rhombohedral Ba2C (#166), in the unit cell of Ba2N by PBE+D3(BJ) => average band velocity magnitude at EF 1.811 10⁵ m/s
fcc Cu, biaxially strained by -1% in the (001) plane by GGA-PBE => average band velocity magnitude at EF 10.88 10⁵ m/s, strain energy Es 1.137 meV/atom, mean in-plane stress (negative in compression) -1.431 GPa
cubic Cr3Ge (#221), biaxially strained by -1.5% in the (111) plane by r2SCAN meta-GGA => average band velocity magnitude at EF 2.729 10⁵ m/s, strain energy Es 7.416 meV/atom, mean in-plane stress (negative in compression) -6.478 GPa
TiAl2 (Fm-3m) by GGA-PBE => average band velocity magnitude at EF 4.071 10⁵ m/s